Computed values

When Co (space group Fm-3m) (in shear on (111) along [11-2], other stresses relaxed) is calculated with DFT (PBEsol), the true (Cauchy) shear stress when sheared by 1.4% is 1.22 GPa, the true (Cauchy) shear stress when sheared by 3.5% is 2.78 GPa and the true (Cauchy) shear stress when sheared by 7% is 4.59 GPa.
When tantalum monocarbide (space group Fm3̄m, no. 225) (under (110)[11̄0] shear, all other stress components relaxed) is calculated with r2SCAN meta-GGA, the true (Cauchy) shear stress when sheared by 1.4% is 4.65 GPa, the true (Cauchy) shear stress when sheared by 3.5% is 11.0 GPa and the true (Cauchy) shear stress when sheared by 7% is 20.4 GPa.
We ran r2SCAN meta-GGA on zinc(II) selenide (space group F4̄3m, no. 216) (under (111)[112̄] shear, all other stress components relaxed) and found that its true (Cauchy) shear stress when sheared by 1.4% is 0.31 GPa, its true (Cauchy) shear stress when sheared by 3.5% is 0.76 GPa, its true (Cauchy) shear stress when sheared by 7% is 1.41 GPa, its true (Cauchy) shear stress when sheared by 10.5% is 1.98 GPa, its true (Cauchy) shear stress when sheared by 14% is 2.45 GPa and its true (Cauchy) shear stress when sheared by 17.5% is 2.85 GPa.
When platinum dialuminide (space group Fm3̄m, no. 225) (fluorite phase, (111)[112̄] shear deformation with the remaining strain components free to relax) is calculated with DFT (PBEsol) (remark: past the first instability in r2SCAN), the true (Cauchy) shear stress when sheared by 17.5% is 7.47 GPa, the true (Cauchy) shear stress when sheared by 21% is 8.24 GPa, the true (Cauchy) shear stress when sheared by 24.5% is 9.01 GPa, the true (Cauchy) shear stress when sheared by 28% is 9.84 GPa, the true (Cauchy) shear stress when sheared by 29.3% is 10.1 GPa and the true (Cauchy) shear stress when sheared by 29.8% is 10.1 GPa.
When an ordered substitutional alloy with Bi occupying 1/8 of the As sites in gallium(III) arsenide (space group F4̄3m, no. 216) (charge-neutral Ga₈As₇Bi cell with F4̄3m symmetry, sheared on the (111) plane in the [112̄] direction, remaining stresses relaxed to zero) is calculated with RPBE, the true (Cauchy) shear stress when sheared by 1.4% is 0.40 GPa, the true (Cauchy) shear stress when sheared by 3.5% is 0.97 GPa, the true (Cauchy) shear stress when sheared by 7% is 1.84 GPa, the true (Cauchy) shear stress when sheared by 10.5% is 2.57 GPa, the true (Cauchy) shear stress when sheared by 14% is 3.16 GPa and the true (Cauchy) shear stress when sheared by 17.5% is 3.62 GPa.
When an ordered substitutional alloy with Al occupying 1/16 of the Ge sites in germanium (space group Fd3̄m, no. 227) (charge-neutral Ge₁₅Al cell with F4̄3m symmetry, sheared on the (111) plane in the [112̄] direction, remaining stresses relaxed to zero) is calculated with r2SCAN meta-GGA, the true (Cauchy) shear stress when sheared by 1.4% is 0.46 GPa, the true (Cauchy) shear stress when sheared by 3.5% is 1.19 GPa, the true (Cauchy) shear stress when sheared by 7% is 2.29 GPa, the true (Cauchy) shear stress when sheared by 10.5% is 3.36 GPa, the true (Cauchy) shear stress when sheared by 14% is 4.28 GPa and the true (Cauchy) shear stress when sheared by 17.5% is 5.10 GPa.
When disilicon dinitride oxide (space group Cmc2₁, no. 36) (sinoite, c < b < a, (001) plane sheared along [110], other stress components allowed to relax) is calculated with DFT (PBEsol) (remark: past the peak, where the crystal may have given way), the true (Cauchy) shear stress when sheared by 28.4% is 15.8 GPa.